[DFT (r2SCAN)] stannite Cu2CdGeSe4 (space group I-42m), (100) surface, 5.7 Å film: electron affinity χ = 4.4 eV
[hybrid DFT (HSE06)] WTe2, Se substituting for Te in a sheet, 4.17% Se: electron affinity χ = 3.5 eV